Computed values

According to HSE06 with spin-orbit coupling, CuSn2As3 (space group Cc) has a HSE06 energy separation between the Fermi level and the nearest Weyl or Dirac point of 0.04 eV, a reciprocal-space spacing of the Weyl points (WPs) closest to the Fermi level with the HSE06 hybrid functional of 0.023 Å⁻¹, a smallest HSE06 gap on a spherical surface surrounding the Weyl or Dirac crossing closest to the Fermi energy of 0.004 eV and a base-10 logarithm of the electron carrier concentration per cubic centimeter at 300 K, calculated with the HSE06 hybrid functional of 17.7.